At the PBEsol+D3(BJ) level, In5NAs3Sb (space group R3m) shows a density of states within about 0.4 eV of the Fermi level of 0.106 states/eV per atom.

According to DFT (r2SCAN), Au substituting for Pt in PtBaN (space group P4₂/mmc) (1-in-8 replacement) has a density of states within about 0.4 eV of the Fermi level of 0.332 states/eV per atom.

According to DFT (PBEsol), VNbB₂ (space group I4₁md) has a density of states within about 0.4 eV of the Fermi level of 0.325 states/eV per atom and an energy of mixing from VB and NbB in the I41/amd structure of 50.74 meV/atom.

According to DFT (PBEsol), Al₄Ti (space group I4/m) has a density of states within about 0.4 eV of the Fermi level of 0.633 states/eV per atom.

According to DFT (r2SCAN), Fe substituting for vanadium in VFr₂Br₆ (space group Fm3̄m) (1-in-4 replacement) (remark: doubtful: the average over energy may be far from the value at the Fermi level itself, and can even change the other way) has a density of states within about 0.4 eV of the Fermi level of 0.545 states/eV per atom.

At the rVV10 level, As substituting for Se (site 3 of 4) in TiHf₃Se₈ (space group P3̄m1) (1-in-24 replacement) shows a density of states within about 0.4 eV of the Fermi level of 0.177 states/eV per atom.

At the mBEEF level, neutral Ba on the Y site in Cu₂YBaGe₂ (space group P3̄m1) (24-site supercell) shows a density of states within about 0.4 eV of the Fermi level of 0.559 states/eV per atom.

According to DFT (r2SCAN), Mn substituting for Ge in D019 Fe₃Ge (space group P6₃/mmc) (1-in-6 replacement) has a density of states within about 0.4 eV of the Fermi level of 0.602 states/eV per atom, a spin polarisation near the Fermi level of -34.17 %, a net spin moment of the cell of 46.99 μB and a largest spin moment on one atom of 3.486 μB.

According to r2SCAN+SOC, Si substituting for As (next to 6 Zr) in ZrHfSbAs (space group P3̄m1) (1-in-8 replacement) has a density of states within about 0.4 eV of the Fermi level of 0.325 states/eV per atom.

According to WC, Rh₃Fe₅ (space group Im3̄m) has a density of states within about 0.4 eV of the Fermi level of 0.869 states/eV per atom, a spin polarisation near the Fermi level of -44.29 % and a largest spin moment on one atom of 3.013 μB.

According to N12, Sc substituting for Yb (20-fold site) in Al₂CuYb (space group C2/m) (1-in-9 replacement) has a density of states within about 0.4 eV of the Fermi level of 0.428 states/eV per atom.

According to hybrid DFT (HSE06), InSn₃Ge₁₁C₃ (space group P1) (mid pair) has a density of states within about 0.4 eV of the Fermi level of 0.099 states/eV per atom.

At the OFR2 level, Ta3B4 (space group Immm) shows a density of states within about 0.4 eV of the Fermi level of 0.272 states/eV per atom.

According to r2SCAN+rVV10, Cl substituting for C (site 1 of 2) in NiZr₄C₃ (space group P6₃/mmc) (1-in-18 replacement) has a density of states within about 0.4 eV of the Fermi level of 0.338 states/eV per atom.

According to DFT (PBEsol), Hf substituting for Zr in FeRuZrSc (space group F4̄3m) (1-in-8 replacement) (remark: doubtful) has a density of states within about 0.4 eV of the Fermi level of 0.980 states/eV per atom.

At the N12 level, CaMnRhP2 (space group I-4m2) shows a density of states within about 0.4 eV of the Fermi level of 0.493 states/eV per atom.

According to DFT (PBEsol), a neutral La vacancy in La3RhAg2In3 (space group P31m) (27-atom cell) has a density of states within about 0.4 eV of the Fermi level of 0.819 states/eV per atom.

At the vdW-DF2 level, Sn₆LaMg (space group P4/mmm) shows a density of states within about 0.4 eV of the Fermi level of 0.460 states/eV per atom.

At the DFT (PBEsol) level, Be substituting for Al in C11b AlCr₂ (11.1% Be substitution) shows a density of states within about 0.4 eV of the Fermi level of 0.778 states/eV per atom.

According to r2SCAN+SOC, Rh₂MoTi₃ (space group P3̄m1) has a density of states within about 0.4 eV of the Fermi level of 0.479 states/eV per atom.

According to r2SCAN+D3(BJ), TaHf₃S₇Se (space group P3m1) has a density of states within about 0.4 eV of the Fermi level of 0.224 states/eV per atom.

At the r2SCAN+rVV10 level, NiPdZr₂Ge₄ (space group Pm) shows a density of states within about 0.4 eV of the Fermi level of 0.358 states/eV per atom.

According to hybrid DFT (HSE06), Ag substituting for Pd in AuPd₂Zr (space group I4/mmm) (1-in-16 replacement) has a density of states within about 0.4 eV of the Fermi level of 0.273 states/eV per atom.

According to DFT-LDA, Ga substituting for Si in FeSi (space group Pm-3m) (1 in 16) has a density of states within about 0.4 eV of the Fermi level of 0.302 states/eV per atom.

At the r2SCAN+SOC level, InBaO₃ (space group Pm3̄m) shows a density of states within about 0.4 eV of the Fermi level of 0.879 states/eV per atom.

According to MGGAC, Pt substituting for Mn in orthorhombic Al₆Mn (1-in-6 replacement) has a density of states within about 0.4 eV of the Fermi level of 0.256 states/eV per atom.

At the DFT (r2SCAN) level, Tl substituting for Sn in SnGe₇ (space group C2/m) (1-in-4 replacement) shows a density of states within about 0.4 eV of the Fermi level of 0.128 states/eV per atom.

At the GFN1-xTB (tight binding) level, a neutral Nb monovacancy in a sheet of MoNbSe₄ (36-site supercell) shows a density of states within about 0.4 eV of the Fermi level of 0.706 states/eV per atom.

According to hybrid DFT (HSE06), Mo3Cu (space group Pm-3n) has a density of states within about 0.4 eV of the Fermi level of 0.643 states/eV per atom.

According to DFT (PBEsol), UOS (space group P4/nmm) (remark: doubtful) has a density of states within about 0.4 eV of the Fermi level of 1.781 states/eV per atom and a spin polarisation near the Fermi level of 89.17 %.

According to r2SCAN+SOC, Zr substituting for Ta (13-fold site) in MnTa₃ (space group P4/mmm) (1-in-24 replacement) has a density of states within about 0.4 eV of the Fermi level of 0.704 states/eV per atom.

At the r2SCAN-L level, a neutral Ta monovacancy (next to 3 S and 3 Se) in MoTaSSe₃ (space group P3m1) (48-site supercell) shows a density of states within about 0.4 eV of the Fermi level of 0.291 states/eV per atom.